First-principles data

## MgZnO2 (#166), uniaxial strain ∥ [11-20]: +1.5%
LDA results
strain energy per atom: 1.658 meV/atom
σ (uniaxial, tension positive): 3.811 GPa